First-principles data

formula  system  functional  remark  result
the reaction CH3OH* → CH3O* + H* on Ir(111) precovered with 9.7 O per nm²  1.03 nm² cell  r2SCAN+rVV10//rev-vdW-DF2  the same calculation in rev-vdW-DF2 missed its lab check on clean surfaces' barriers; the barrier may be too high, as the path starts above the reactants' lowest state; the layer rearranges into a higher form than its reference, and a lower one may exist; the search may have missed a lower arrangement of the layer  energy of the transition state relative to the gas-phase reactant 0.61 eV; energy of the transition state less that on the clean surface, both relative to the gas 0.74 eV
reaction Ru(C2H5)Cp(CO)2* → Ru(C2H5)Cp(CO)* + CO* on Ru(0001) precovered with 10.1 O per nm²  lateral cell area: 1.59 nm²  optB88-vdW//rev-vdW-DF2  the same calculation in rev-vdW-DF2 missed its lab check on clean surfaces' barriers; any barrier to entering the layer is left out  energy of the transition state relative to the gas-phase reactant -1.12 eV
the reaction H2O* → OH* + H* on Mo(321) precovered with 3.0 (CH3)3CN per nm²  1.67 nm² cell  rev-vdW-DF2  this method missed its lab check on clean surfaces' barriers; the layer has a lower arrangement that the search missed; counts from the reactant's rearranged layer; the top may be too high, as its layer is in a higher form than the reactant's; the search may have missed a lower arrangement of the layer; any barrier to entering the layer is left out  energy of the transition state relative to the gas-phase reactant -0.39 eV
CH3OH(a) → CH3O(a) + H(a) on the Rh(211) surface with a preadsorbed chlorine density of 5.6 atoms/nm²  lateral cell area: 1.07 nm²  RPBE//rev-vdW-DF2  any barrier to entering the layer is left out  energy of the transition state relative to the gas-phase reactant 1.14 eV